r2SCAN meta-GGA gives an O atom (bonded to 2 In and 1 Ga; 3.03 Å from the defect) at an O vacancy holding one H (charge -1; as H on metal; the missing O was bonded to 3 In and 1 Zn; nearest metals Zn at 1.6 Å, In at 1.9 Å, In at 2.4 Å, In at 2.4 Å and Ga at 3.5 Å) in InGaZnO4 in the amorphous state (remark: such values missed their lab check; a learned potential made the glass; metals trap two of the electrons, and in HSE06 such forms are almost never as stable as charge +1) a ¹⁷O quadrupolar coupling constant C_Q of 5.65 MHz and an electric-field-gradient (EFG) asymmetry η of 0.12.